Computed values

1. luzonite Ga3AlAs4 [P-43m], Ni on Al's site, an ordered alloy: DD-RSH-CAM distance between Ni and its nearest neighbor As in the 0 charge state 2.46 Å, Ni dopant offset from the lattice site at q = 0 0.08 Å, distance between Ni and its nearest neighbor As in the -1 charge state 2.44 Å, Ni dopant offset from the lattice site at q = -1 0.11 Å
2. ordered AlSb0.125As0.875 [No. 216], Ni_Al, ordered alloy, 16e site, 3 As + 1 Sb neighbours at a mean 2.49 Å: r²SCAN distance between Ni and its nearest neighbor As in the -1 charge state 2.36 Å, Ni dopant offset from the lattice site at q = -1 0.14 Å